Computed values

Q: What does RPBE//rev-vdW-DF2 give for RuOF₄(ads) → RuF₄(ads) + O(ads) on Ru(0001) at a NH precoverage of 7.9 nm⁻² (supercell area of 1.02 nm²) (remark: the layer rearranges into a higher form than its reference, and a lower one may exist)?
A: The transition-state energy relative to the adsorbed reactant is 0.45 eV, the apparent activation energy relative to the gas-phase reactant is -1.73 eV and the ETS(covered) − ETS(clean), both relative to the gas phase is 1.21 eV.

Q: What does rev-vdW-DF2 give for the reaction CoCp(CO)2* → Co(cyclo[CCHCHCHCH])(CO)2* + H* on Si-terminated CoSi2(111) precovered with 8.1 Cl per nm² (supercell area of 1.49 nm²) (remark: this method missed its lab check on clean surfaces' barriers; the surface itself rearranges; the layer rearranges into a higher form than its reference, and a lower one may exist)?
A: The transition-state energy relative to the adsorbed reactant is 2.40 eV and the apparent activation energy relative to the gas-phase reactant is 1.93 eV.

Q: What does optB88-vdW//rev-vdW-DF2 give for the reaction HCOOH* → HCOO* + H* on Rh(100) (remark: the same calculation in rev-vdW-DF2 missed its lab check)?
A: The transition-state energy relative to the adsorbed reactant is 0.41 eV and the apparent activation energy relative to the gas-phase reactant is -0.42 eV.

Q: What does optB88-vdW//rev-vdW-DF2 give for the surface reaction N₂O(ads) → N₂(ads) + O(ads) on Cp-covered Mo(110) (2.3 Cp nm⁻²) (supercell area of 1.75 nm²) (remark: the same calculation in rev-vdW-DF2 missed its lab check on clean surfaces' barriers; an adsorbed state may be short-lived; it may split as it lands)?
A: The transition-state energy relative to the adsorbed reactant is 0.01 eV.

Q: What does rev-vdW-DF2 give for the reaction Al(Me-amd)Cl2* → Al(Me-amd)Cl* + Cl* on Al-terminated Ni2Al3(10-11) (Me-amd: N,N'-dimethylacetamidinate) (remark: this method missed its lab check; the barrier may be far too high, as the path may not begin at the reactant's lowest pose)?
A: The transition-state energy relative to the adsorbed reactant is 0.55 eV and the apparent activation energy relative to the gas-phase reactant is -2.16 eV.

Task: estimate the RPBE//rev-vdW-DF2 result for the conversion of surface-bound CH₃CH₂I to surface-bound CH₂CH₂I and one H adatom on Ir(111) with acac preadsorbed at an areal density of 3.1 nm⁻² (1.61 nm² cell, acac: acetylacetonate) (remark: the layer has a lower arrangement that the search missed; the barrier may be too high, as the path starts above the reactants' lowest state; the layer rearranges into a higher form than its reference, and a lower one may exist; the search may have missed a lower arrangement of the layer; the reactant is unbound in this method, so this means little).
Answer: transition-state energy relative to the adsorbed reactant 2.42 eV

Q: What does r2SCAN+rVV10//rev-vdW-DF2 give for the dissociation step *Al(CH₃)₃ → *Al(CH₃)₂ + *CH₃ on the (110) facet of RuAl terminated by both Al and Ru (remark: the same calculation in rev-vdW-DF2 missed its lab check; the slab's lower magnetic state isn't used; further bonds break past the saddle)?
A: The transition-state energy relative to the adsorbed reactant is 0.11 eV and the apparent activation energy relative to the gas-phase reactant is -2.05 eV.

Q: What does r2SCAN+rVV10//rev-vdW-DF2 give for the reaction Cu(Me-amd)* → Cu(CH3NC(CH3)NCH2)* + H* on Al-terminated θ-CuAl2(001) precovered with 6.8 CH3 per nm² (1.46 nm² cell, Me-amd: N,N'-dimethylacetamidinate) (remark: the same calculation in rev-vdW-DF2 missed its lab check on clean surfaces' barriers; the surface itself rearranges; the layer rearranges into a higher form than its reference, and a lower one may exist)?
A: The transition-state energy relative to the adsorbed reactant is 1.96 eV, the apparent activation energy relative to the gas-phase reactant is -2.34 eV and the ETS(covered) − ETS(clean), both relative to the gas phase is 1.93 eV.

Task: estimate the optB88-vdW//rev-vdW-DF2 result for AlH(CH₃)₂* → AlH(CH₃)* + CH₃* on the Al/Ni-terminated NiAl(110) surface with 1.2 iPr-dad nm⁻² preadsorbed (1.64 nm² cell, iPr-dad: 1,4-diisopropyl-1,4-diazabutadiene) (remark: the same calculation in rev-vdW-DF2 missed its lab check on clean surfaces' barriers).
Answer: transition-state energy relative to the adsorbed reactant 0.62 eV, reverse activation barrier from the separately adsorbed products 0.13 eV and apparent activation energy relative to the gas-phase reactant -1.26 eV

Q: What does RPBE//rev-vdW-DF2 give for the reaction HfCp(NH)Cl2* → HfCpCl2* + NH* on Hf/N-terminated HfN(100)?
A: The transition-state energy relative to the adsorbed reactant is 1.62 eV.

Q: What does RPBE//rev-vdW-DF2 give for SiH₂I₂* → SiH₂I* + I* on tetragonal MoSi₂(112), Si-terminated, 4.0 PF₃ nm⁻² precoverage (supercell area of 1.24 nm²) (remark: the surface itself rearranges; the layer rearranges into a lower form than its reference; an adsorbed state may be short-lived; the layer has a lower arrangement that the search missed; counts from the reactant's rearranged layer; the top may be too high, as its layer is in a higher form than the reactant's; the search may have missed a lower arrangement of the layer; only an estimate, as no saddle converged; the reactant is unbound in this method, so this means little)?
A: The transition-state energy relative to the adsorbed reactant is 0.93 eV.

Task: estimate the rev-vdW-DF2 result for dissociation of adsorbed CH₂CHCH₂ into CH₂CCH₂* and H* on Si-terminated NiSi₂(111) bearing 5.2 CH₃ per nm² (supercell area of 1.15 nm²) (remark: this method missed its lab check on clean surfaces' barriers).
Answer: transition-state energy relative to the adsorbed reactant 1.32 eV, reverse activation barrier from the separately adsorbed products 1.03 eV and ETS(covered) − ETS(clean), both relative to the gas phase 0.48 eV